Computed values

Crystal	Case	Method	Remark	Total in-plane IR intensity per cell (both components added) [km/mol]
OH-terminated amorphous SiO$_{2}$ (4.1 OH nm⁻²)	band of the bend of OH bonded to Hf and Si (mixed with the Si-O stretch of O bonded to Hf and Si; one mode per cell) at the reacting site after the step O-H* + O-Hf(OH)3* → (O)2Hf(OH)2* + H2O (earlier: HfCl4 binds at O-H and loses Cl as HCl, then H2O replaces the grafted group's Cl with OH, releasing HCl (three times)), 1.5 nm² cell	DFT (PBEsol)	not checked against measurements; one small patch, and a learned potential made the glass; the product may have lower forms; rough, from few k-points	430